Computed values

Calculations on a Ni substitutional on Ge in hexagonal germania (11.1% Ni doping) with r2SCAN0 yield a calculated largest gap near EF of 2.108 eV, a calculated gap between the highest occupied and lowest unoccupied levels of 2.108 eV, a net spin magnetic moment per cell of 4 μ_B and a maximum spin magnetic moment on a single atom of 2.175 μ_B. Experiment gives undoped GeO2 (hexagonal, quartz type, P3121) a band gap of 6.6 eV. Calculations on silver germanide (Ag8Ge) [C2/m] with HSE12s yield a calculated band gap of 0.00 eV. Calculations on a neutral Ti vacancy (6-fold site) in Ti3Nb3Si4 [Amm2] (30-atom cell, from the pure elements) with WC (remark: doubtful: it includes the strain energy of another functional's geometry) yield a defect formation enthalpy ΔHf of 3.94 eV. With rev-vdW-DF2, we obtain for the (100) surface of BaPtGa [P4/nmm] (4.6 Å film) (remark: doubtful) a DOS near EF (about ±0.2 eV) of 0.635 states/eV per atom. With TASK, we obtain for a neutral missing Ni atom (site 2 of 2) in nickel oxide (Ni3O4) [Cmmm] (supercell size: 28 atoms) a DOS near EF (about ±0.4 eV) of 0.256 states/eV per atom, a spin polarization P close to the Fermi level of 63.29 %, a net spin magnetic moment per cell of 12 μ_B and a maximum spin magnetic moment on a single atom of 1.578 μ_B. With HISS+SOC, we obtain for a sheet of thorium nitride iodide a VBM depth below vacuum of 6.69 eV. Calculations on the (010) surface of Sr2HfTe4 [Pbam] (13.1 Å film) with DFT-PBEsol yield a surface energy of 0.50 J/m2. With hybrid DFT (HSE06), we obtain for the (001) surface of Pb4SnTe5 [I4/mmm] (16.0 Å film) an average distance from each atom to its closest neighbor of 3.133 angstrom, a distance between the top and bottom atomic planes of the slab of 12.95 angstrom and a shortest nearest-neighbor distance of 3.079 angstrom.